Computed values

[the RPA on formation and cohesion (on r²SCAN's orbitals)] tantalum tungsten carbide Ta3WC3 (space group R3m): formation energy from exact exchange plus RPA correlation (EXX+RPA) = -0.59 eV atom⁻¹, E_coh (RPA) = 8.30 eV atom⁻¹
[the RPA on formation and cohesion (on r²SCAN's orbitals)] MnTi3N4 (space group Pm-3m) (remark: from α-Mn and hcp Ti): formation energy from exact exchange plus RPA correlation (EXX+RPA) = -1.42 eV atom⁻¹
[the RPA on formation and cohesion (on r²SCAN's orbitals)] titanium tantalum nitride Ti3TaN (space group Pm-3m) (remark: from hcp Ti): formation energy from exact exchange plus RPA correlation (EXX+RPA) = -0.71 eV atom⁻¹